We ran r2SCAN+rVV10 on rev-vdW-DF2 geometries on one Au atom on free-standing monolayer 1H-TaS2 with O in place of one S of the upper face (remark: this method missed its lab check; noisy, as this method makes the sheet falsely magnetic) and found that its binding energy at the global-minimum site with respect to the free atom, positive if bound is 1.87 eV, its transition-state energy relative to the isolated atom, for passage through the sheet is 1.12 eV, its energy of the most strongly bound site measured from the adatom state on the pristine sheet is -0.16 eV and its energy of the penetration transition state referenced to the adatom on the pristine sheet is 2.83 eV.